{"compound": "ZrPtSi", "space_group": "Pnma", "system": "biaxial ε∥ = +0.75%, (001) plane", "method": "PBE", "theoretical band gap Eg [eV]": 0.0}
{"compound": "NbTi2W3N6", "space_group": "P3m1", "system": "at 10 GPa", "method": "SCAN", "electronic density of states near the Fermi level (within about 0.4 eV) [states/eV per atom]": 0.374}
{"compound": "Ga2SeTe2", "system": "sheet", "method": "PBEsol", "average nearest-neighbor distance [Å]": 2.714, "thickness t measured between outermost atomic centres [Å]": 6.470, "lattice parameter along the a axis [Å]": 3.814, "mean bond length between the Ga site and its 6 nearest neighbours [Å]": 2.733}
{"compound": "CoCuAl5", "space_group": "Cm", "method": "rev-vdW-DF2", "electronic density of states near the Fermi level (within about 0.2 eV) [states/eV per atom]": 0.355}